First-principles data

crystal	system	functional	result
interstitial hydrogen impurity just beneath the (111) face of copper	the most weakly bound atom of an adsorbed layer of 9.9 H atoms/nm² (5 per cell), with the others left on the surface, most stable site 2.15 to 4.3 Å deep	rev-vdW-DF2	vibrational frequency of H in the fixed host (lowest of three modes) 653 cm⁻¹; vibrational frequency of H in the fixed host (middle of three modes) 665 cm⁻¹; vibrational frequency of H in the fixed host (highest of three modes) 715 cm⁻¹
saddle-point configuration for an inward H hop at the Rh(111) surface	the most weakly bound atom of an adsorbed layer of 14.2 H atoms/nm² (8 per cell), with the others left on the surface, between its most stable site on the surface and that up to 2.15 Å deep	rev-vdW-DF2	vibrational frequency of H in the fixed host (lower of two modes across the path) 1651 cm⁻¹; vibrational frequency of H in the fixed host (higher of two modes across the path) 1653 cm⁻¹